compound & system & method & calculated band gap [eV] & experiment \\
\hline
wurtzite cadmium monosulfide & at 4 GPa & PBE & 1.31 & CdS (wurtzite, P63mc) at ambient pressure: band gap 2.42 eV (at Γ) \\